r2SCAN with spin–orbit coupling gives Mn3CoAs4 (P2/m) an orbital moment of Co with magnetisation in the [−0.29 0 1] direction of 0.052 μ_B. r2SCAN with spin–orbit coupling gives Co3Ni4Ir2 (C2/m) an Ir orbital moment for magnetization along the a axis of 0.136 μ_B and an orbital moment of Ir with magnetisation in the [0.32 0 1] direction of 0.135 μ_B.